First-principles data

r2SCAN+rVV10 run on InSSbSe2 (space group P3m1, no. 156) finished: formation energy per atom = -0.5 eV/atom
PBEsol run on WTiCrC3 (space group P-6m2), P-6m2 order with 14% unlike pairs finished: formation energy per atom = -0.1 eV/atom
PET-OMAD-S (machine-learned potential) run on Pt3AgGa2 (space group P4/mmm) finished: formation energy per atom = -0.4 eV/atom
LAK run on Co2InNb2 (space group P4/mbm, no. 127) (remark: doubtful: it includes the strain energy of another functional's geometry) finished: formation energy per atom = 0.1 eV/atom
GAM run on Co3Mn (space group R-3m, no. 166) finished: formation energy per atom = 0.1 eV/atom
r²SCAN run on C4Zr5 (space group R-3m, no. 166) finished: formation energy per atom = -1.0 eV/atom
MACE-MPA-0 (machine-learned potential) run on TiTaFePt (space group F-43m) finished: formation energy per atom = -0.4 eV/atom
r²SCAN run on BaGe2PbRu (space group I4mm, no. 107) finished: formation energy per atom = -0.3 eV/atom
LDA run on RbCaSbI6 (space group P312) (remark: doubtful: it relaxed to a cell whose proportions differ from the given one's by over 8%) finished: formation energy per atom = -1.4 eV/atom
GAM run on ordered PtS0.5Se0.5 (space group P-4m2, no. 115) finished: formation energy per atom = -0.2 eV/atom
WC run on Al4AsIn3P6 (space group R3m, no. 160) (remark: doubtful: it includes the strain energy of another functional's geometry) finished: formation energy per atom = -0.4 eV/atom
r²SCAN run on MnNa2S4Sn (space group I-4, no. 82) finished: formation energy per atom = -1.0 eV/atom
SevenNet-l3i5 (machine-learned potential) run on Ir3RuCu2 (space group P4mm) finished: formation energy per atom = 0.0 eV/atom
r²SCAN run on Al2In4Y3 (space group C2/m, no. 12) finished: formation energy per atom = -0.5 eV/atom
MACE-MPA-0 (machine-learned potential) run on AgAs2Ca2Hg (space group P-6m2, no. 187) finished: formation energy per atom = -0.6 eV/atom
LDA run on Cr6Ga6Mn (space group Immm, no. 71) (remark: doubtful: it includes the strain energy of another functional's geometry) finished: formation energy per atom = 0.1 eV/atom
optB88-vdW run on ScPt3Ge (space group P4mm) finished: formation energy per atom = -0.8 eV/atom
HSE06 run on Sc6Ru3Au2 (space group Immm) finished: formation energy per atom = -0.7 eV/atom
r²SCAN run on Co2Sc3Zr2 (space group C2/m, no. 12) finished: formation energy per atom = -0.2 eV/atom
r²SCAN run on Ge6TaV2 (space group C222, no. 21) finished: formation energy per atom = -0.1 eV/atom
PET-OMat-S (machine-learned potential) run on Fe3Ni3Pt2 (space group R3m, no. 160) finished: formation energy per atom = 0.0 eV/atom
HSE06 run on Ga2SeTe3Zn (space group C2, no. 5) finished: formation energy per atom = -0.6 eV/atom
HSE06 run on MgMo5Se8 (space group F-43m, no. 216) (remark: doubtful: it includes the strain energy of another functional's geometry) finished: formation energy per atom = -0.3 eV/atom
HSE06 run on Cd3HgS4 (space group Pmm2) finished: formation energy per atom = -0.6 eV/atom